DFT results

The reaction [C4H9S]* + HfCp(OMe)3 → OMe* + [C4H9S]Hf(C5H5)(OMe)2 (HfCp(OMe)3 = (cyclopentadienyl)trimethoxohafnium) at a full inhibitor layer of butanethiol (bound by BuSH + OH* → C4H9S* + H2O; 3.3 per nm²) on amorphous HfO2 surface with an OH density of 6.7 nm⁻² (1.19 nm² of surface per supercell) was studied in HSE06-D3(BJ)//r²SCAN+rVV10 (remark: not checked against measurements; in the adsorbed product the ligand only bridges to the surface; one patch of a glass that a learned potential made), where its reaction energy (from the separated reactants to the adsorbed products) equals -0.50 eV.